First-principles data

DD-r2SCANH run on Cu2ZnTiS2Se2 (Fmm2) finished: computed band gap = 1.17 eV